Computed values

Within r²SCAN-L, Ti4MoRh3 in P4/mmm is found to have an E_f of -0.63 eV atom⁻¹. Sr2SnH8 in C2/m was studied in optB88-vdW (remark: doubtful: it includes the strain energy of another functional's geometry), where its E_f equals -0.28 eV atom⁻¹. MnRh3Al2 in P4/mmm was studied in DFT-PBEsol (remark: not the ground state), where its E_f equals -0.78 eV atom⁻¹. Ag2TiS3 in Cc was studied in PET-OMat-S (machine-learned potential), where its E_f equals -0.65 eV atom⁻¹.